Simulation summary

## GeSi$_{2}$N$_{4}$ (Pm, monoclinic), -3% biaxial strain in the (100) plane, other dimensions held
HSE06@PBE results
computed lowest direct band-gap energy E$_{dir}$: 5.867 eV

## ScAuC2 (P4/nmm)
PET-OMat-S (machine-learned potential) results
formation energy per atom: 0.25 eV/atom